Computed values

[MACE-MPA-0 (machine-learned potential)] chalcopyrite CdGeAs2 in I-42d, no. 122: volume per atom = 26 Å³/atom
[PBE] PtSeTe, nanosheet, 180°-twisted bilayer, Te-on-Te stacking (remark: doubtful: so small a gap may close between the k-points): theoretical E_gap = 0.1 eV
[r2SCAN] MoSeTe, nanosheet (remark: doubtful): electron affinity = 4.2 eV
[PBEsol] Ni2BC in Pbcm, no. 57, superlattice with 2/2 periodicity: D_calc = 7.339 g/cm³, average nearest-neighbor distance = 1.823 Å, lattice parameter along the a axis = 6.727 Å, unit-cell edge length b = 7.255 Å, c lattice constant = 2.600 Å, mean separation ⟨d⟩ between boron and its 2 closest neighbors = 1.765 Å
[r2SCAN] HgPbSTe in P3m1, no. 156: formation energy from the elements = -0.2 eV/atom
[PBEsol+D3] BiSbSeTe2, nanosheet, bilayer, parallel stacking, Te over Sb (remark: doubtful): electron affinity = 4.5 eV
[MACE-MPA-0 (machine-learned potential)] Zn3Hg2CdSe3S3 in Cm, no. 8, superlattice with 1/1 periodicity: G_VRH = 18.28 GPa, Hill Young's modulus EH = 48.76 GPa, maximum phonon frequency at Γ (simulation cell) = 250.9 1/cm, ν_VRH = 0.334, polycrystalline longitudinal sound velocity = 3.565 km/s, transverse acoustic velocity vT in polycrystalline form = 1.781 km/s
[r2SCAN] Fe2Co2NiPt in P4mm, 1 + 1 superlattice (remark: doubtful: it includes the strain energy of another functional's geometry): formation energy from the elements = 0.0 eV/atom